| Crystal | Space group | System | Method | Remark | Result |
|---|---|---|---|---|---|
| alpha-Al2O3 | R-3c | C on O's site next to a vacancy of O, net spin 1 μB at charge -1 and 0 μB at charge -2, in a metastable form at charge -2 | HSE06 | - | generalised configuration coordinate offset ΔQ between the -1 and -2 charge states 2.10 amu^½ Å; largest single-atom relaxation between charge states -1 and -2 0.28 angstrom |
| diamond cubic Si | Fd-3m | N on Si's site next to interstitial O, net spin 0 μB at charge +1 and 1 μB at charge 0 | DD-r²SCAN | - | generalised configuration coordinate offset ΔQ between the +1 and 0 charge states 4.87 amu^½ Å; largest single-atom relaxation between charge states +1 and 0 0.61 angstrom |
| beta-silicon nitride | - | defect pair of a missing N atom and a substitutional C impurity at the Si site (v_{N}–C_{Si}), 3-fold Si-coordinated N site, mean distance 1.74 Å, total magnetic moment 1 μB for q = -2 and 0 μB for q = -3, metastable configuration for q = -2 | HISS | it has rearranged away from the named sites; the same atoms are lower as another defect | generalised configuration coordinate offset ΔQ between the -2 and -3 charge states 1.72 amu^½ Å; largest single-atom relaxation between charge states -2 and -3 0.26 angstrom |
| 4H-silicon carbide | No. 186 | substitutional Al impurity at the C site (Al_{C}), at the h site of C, total magnetic moment 2 μ_B for q = +1 and 1 μ_B for q = 0 | HISS | the same atoms are lower as another defect; the spin is unsure | generalised configuration coordinate offset ΔQ between the +1 and 0 charge states 0.88 amu^½ Å; largest single-atom relaxation between charge states +1 and 0 0.07 angstrom |